Crystal  Symmetry  Case  Theory  Work function [eV]
Ni3Ga2Al2(112) slab  I4/mmm, tetragonal  spin-paired calculation  DFT-r2SCAN  4.77
Ti3Sn2C2(0001) slab  P-3m1, trigonal  -  DFT-r2SCAN  5.00
Ru2PtGa4(110) slab  I4/mmm, tetragonal  -  DFT-r2SCAN  4.70
Ni3Pd2Au(001) slab  P-1, triclinic  -  DFT-r2SCAN  5.35
NiZnAs(100) slab  P4/nmm, tetragonal  spin-paired calculation  DFT-r2SCAN  4.73
KW7N12  P-31m  (0001) surface  r2SCAN+rVV10  2.72
BiAuTe3Cl  P-3m1  (0001) surface  r2SCAN+D4  5.95
Nd2NiSn  Cmcm  (170) surface, no spin  DFT-PBEsol  3.13
TiAuGa2(101) slab  P4/mmm, tetragonal  -  DFT-r2SCAN  4.35
Cu4S3(0001) slab  P63/m, hexagonal  -  DFT-r2SCAN  5.34
AcCu3(101) slab  Pnma, orthorhombic  -  r2SCAN+rVV10  2.40
LaFe3Pt2(11-21) slab  P6/mmm, hexagonal  -  DFT-r2SCAN  3.67
HfGeSi  Cmcm  (010) surface  DFT-r2SCAN  4.23
Ni5AlP  P4/mmm  (101) surface, no spin  DFT-r2SCAN  4.47
Ni9SiTe2(001) slab  P-4m2, tetragonal  -  DFT-r2SCAN  4.24
Tm2Pt  Pnma  (010) surface  DFT-r2SCAN  3.26
Hf3Ge(101) slab  P42/n, tetragonal  -  DFT-r2SCAN  3.73
TaGaAs(10-1) slab  C2/m, monoclinic  -  DFT-r2SCAN  4.66
GdRu2Si(130) slab  Cmcm, orthorhombic  -  DFT-r2SCAN  3.75
OsSi2(110) slab  C2/m, monoclinic  -  DFT-r2SCAN  5.00
ScTiRu4AlSi(103) slab  P4/mmm, tetragonal  -  DFT-r2SCAN  3.56
CaTa2N2(01-15) slab  R-3m, rhombohedral  -  DFT-r2SCAN  2.88
TaNi(001) slab  P4/nmm, tetragonal  spin-paired calculation  DFT-r2SCAN  4.94
NiRh2Bi6(110) slab  Pnnm, orthorhombic  spin-paired calculation  DFT-r2SCAN  4.10
Li2Mg2Nb5Ir5Zn4Ga2(100) slab  Imm2, orthorhombic  -  DFT-r2SCAN  3.96
CsBaSr2Ge4(001) slab  Pmmn, orthorhombic  -  DFT-r2SCAN  1.09
Zr4Ni5Sn4(100) slab  P-43m, cubic  -  DFT-r2SCAN  3.86
Sc2ReB3  Cmcm  (010) surface  DFT-r2SCAN  2.96
Co2HfGa  Fm-3m  (110) surface  DFT-r2SCAN  4.29
mu-phase Ta7Fe6(11-20) slab  -  -  DFT-r2SCAN  4.30
CaIr2Si2  P4/nmm  (103) surface  DFT-r2SCAN  4.16
RhBi2  P21/c  (11-1) surface  DFT-r2SCAN  4.02